First-principles data

formula  case  functional  remark  result
near-interface V_O–F complex for SiO$_2$ on strain-relaxed Si$_{0.5}$Ge$_{0.5}$(001)  distance from interface 1 into the amorphous SiO$_2$: 0.0 Å  DFT-HSE06  one site in one model; its depth differs with its charge; this method missed its lab check  ε(+1/-1) − E$_{VBM}$, Si$_{0.5}$Ge$_{0.5}$ 0.50 eV
Si vacancy close to the interface of a Si$_{0.5}$Ge$_{0.5}$ epilayer pseudomorphically strained to Si(001)  4.8 Å into the Si from interface 1, at a site bonded to 4 Si  TASK  one site in one model; the same calculation in HSE06 missed its lab check  ε(0/-1) − E$_{VBM}$, Si$_{0.5}$Ge$_{0.5}$ 0.11 eV; ε(-1/-2) − E$_{VBM}$, Si$_{0.5}$Ge$_{0.5}$ 0.18 eV